Computed values

[r2SCAN+U] monoclinic KFe5Ti5F36 [P2/m]: formation energy = -3.2 eV per atom
[r2SCAN+U] Co3(AsO4)2 [R-3m]: shear modulus = 63 GPa, Young's modulus = 166 GPa